Computed values

crystal  space group  system  theory  atomic volume [Å³ per atom]
SnZnTi₂  I4/mmm, #139  -  LAK  17.8
NbLuSe₄  P2/c, #13  -  BEEF-vdW  25.2
ZrAgCu  I4mm  -  DFT-PBEsol  16.6
HgCdSeTe  R3m, #160  under biaxial strain of +1% in the (0001) plane  DFT-PBEsol  31.7
In2Mg  C2/m  -  DFT-r2SCAN  24.0
Sn₂MgS₂Se  Immm, #71  -  PET-OMat-S (machine-learned potential)  23.7
ZnRbSb  P6₃/mmc, #194  -  DFT-PBEsol  32.7
AlBN2  R3m  -  DFT (LDA)  8.0
Sc3GaAl2N6  P3m1  -  DFT-HSE06  12.5
NiSrSi  P4/nmm, #129  -  DFT (LDA)  21.6
SnZrCl6  R-3  +0.8% uniaxial strain along [0001]  DFT-r2SCAN  28.1
NbSi  Pnma  -  MACE-MPA-0 (machine-learned potential)  15.3
Heusler FeCo2Ge  Fm-3m  -  DFT-r2SCAN  11.6
MoV₂N₃  R32, #155  -  PET-OMAD-S (machine-learned potential)  8.9
AgZnScY  P4mm, #99  -  DFT-PBEsol  20.4
MgLi₂GeS₄  I-4, #82  -  PET-OMat-S+D3(BJ) (machine-learned potential)  20.2
SnAl₂MgO₆  R3, #146  -  SevenNet-l3i5 (machine-learned potential)  10.1
Cu₃ZrS₄  P-43m, #215  -  DFT-HSE06  22.5
NbW₃C₄  P-6m2, #187  -  revTPSS  10.6
PtLaSi  I4₁md, #109  -  rev-vdW-DF2  22.0
AlY₃  Pm-3m, #221  -  DFT-r2SCAN  27.4
TaP  P-62m  -  DFT-HSE06  17.7
Hf3InN  Cmcm  -  DFT-PBEsol  17.4
AuNiCa₂N  P4/mmm, #123  -  SevenNet-l3i5 (machine-learned potential)  18.8